LDA on r2SCAN+rVV10 geometries run on a free-standing (111) film of 8 cation layers cut from monoclinic (P21/c) HfO2, with 4 × (O replaced by 2 F) on each face per 49 Å² cell (remark: not checked against measurements) finished: specific surface energy (mean of both faces, relative to the crystal and free HF and H2O at 0 K) = -0.79 J/m², total energy referenced to the monoclinic (P21/c) bulk crystal and isolated HF and H2O at T = 0 K = -149.2 meV per cation, formation energy of the F-substituted slab from the clean slab and HF with loss of H2O, per O replaced by 2 F (negative if favourable) = -1.844 eV, size of the vacuum-level shift from one face to the other = 0.00 eV
one-shot HSE06 on r2SCAN+rVV10 orbitals and geometries run on free-standing (010) slab of monoclinic (P21/c) Hf0.5Zr0.5O2 with 6 cation layers, hafnium and zirconium occupying alternate planes, 1 HF added to each face of the 27 Å² cell (remark: not checked against measurements) finished: specific surface energy (mean of both faces, relative to the crystal and free HF at 0 K) = 0.31 J/m², E − E_ref (ref.: bulk monoclinic P21/c with isolated HF at 0 K) = 86.6 meV per cation, ΔE_ads per HF vs. the bare slab (exothermic if negative) = -1.728 eV
PBEsol on r2SCAN+rVV10 geometries run on free-standing (010) slab of monoclinic (P21/c) ZrO2 with 7 cation layers, without adsorbed species (remark: not checked against measurements) finished: specific surface energy (mean of both faces) = 1.36 J/m², relative energy ΔE referenced to monoclinic P21/c bulk = 324.4 meV per cation, size of the vacuum-level shift from one face to the other = 0.00 eV